DFT results

wurtzite-structure GaN containing 4.17 at.% calcium and 4.17 at.% hafnium relative to total cations, stress-free, one quasi-random Ga44Ca2Hf2N48 cell by r²SCAN (remark: not checked against measurements) => static dielectric tensor component ε$_{11}$ = ε$_{22}$ at constant strain (3 ∥ c) 9.93, ε$_{33}$^S (static) 11.31
H_i near the a-Al$_{2}$O$_{3}$/a-SiO$_{2}$ interface, 4.9 Å into the amorphous Al2O3 from interface 2, bonded to 1 O at charge +1, bonded to 2 Al at charge -1 by TASK (remark: one site in one model; includes a wider rearrangement of the stack; the H stays a proton, with its electrons on the stack's own atoms; not converged with the cell's size; the same calculation in HSE06 missed its lab check) => defect effective U parameter centered on charge state 0 -3.86 eV